Calculated properties

With r2SCAN meta-GGA, we obtain for a Zn atom (bonded to 3 O and 1 H; to 4 O without the defect; 1.69 Å from the defect) at an O vacancy holding one H (charge +1; as H on metal; the missing O was bonded to 2 Ga and 2 Zn; nearest metals Zn at 1.6 Å, Zn at 2.2 Å, Ga at 2.3 Å, Ga at 2.6 Å and Ga at 3.5 Å) in a-InGaZnO4 cooled at a rate of 3 × 10¹² K/s (remark: not checked against measurements; a learned potential made the glass; without the cell's charged background, about 0.2 eV higher per unit of positive charge; with the core hole its sign may differ) a Zn 1s BE shift (initial state only) vs. mean Zn BE of the defect-free film of 0.15 eV and an initial-state ΔBE(Zn 1s) vs. the same atom without the defect of 0.22 eV.